First-principles data

(100) CaY2As2 surface in P4/mbm, no. 127, 3.9 Å thick layer by r²SCAN → surface energy σ 1.44 J/m2
Ca2Pd2Cu4P5 in I4/mmm, no. 139 by rev-vdW-DF2 → average DOS within approximately ±0.4 eV of the Fermi level 0.299 states/eV per atom